Simulation summary

With HSE06, we obtain for neutral C<sub>i</sub> in BaCuZn<sub>2</sub> in R-3m (32-atom cell, μ<sub>i</sub> = μ<sub>i</sub>(pure element)) (remark: doubtful: it includes the strain energy of another functional's geometry) a defect formation enthalpy ΔH<sub>f</sub> of 2.27 eV.
With PET-OMat-S (machine-learned potential), we obtain for Pd<sub>5</sub>Zn<sub>6</sub> in C2/m an average volume per atom of 15.3 A^3/atom.
Calculations on an ultrathin sheet of ZrBrCl in P2<sub>1</sub>/m (2-layer slab) with r2SCAN+D3(BJ)-ATM yield an ionization energy of 4.57 eV.
Calculations on P<sub>Cu</sub> in orthorhombic Cu<sub>2</sub>GeSe<sub>3</sub> (site fraction 1/10) with SOGGA11 (remark: doubtful: it includes the strain energy of another functional's geometry) yield a ΔE<sub>sub</sub> of 2.34 eV.
Calculations on Sb substituting for Se (next to 3 Nb) in NbMoS2Se2 in P3m1 (1 in 8) with optB88-vdW (remark: doubtful: it includes the strain energy of another functional's geometry) yield a ΔE<sub>sub</sub> of 1.67 eV.
Calculations on the (10-10) surface of MgY2Rh3 in P-3m1 (8.1 Å film) with HSE06 (remark: doubtful: it includes the strain energy of another functional's geometry) yield an E<sub>surf</sub> of 1.58 J m-2.
Calculations on InAl<sub>3</sub>P<sub>2</sub>Sb<sub>2</sub> in C2 with PBEsol yield a bulk modulus B<sub>0</sub> of 65 GPa.
Calculations on a Be<sub>2</sub>SnGeP<sub>4</sub>(100) slab in I-4 (film thickness 7.9 Å) with LDA yield a WF of 5.05 eV.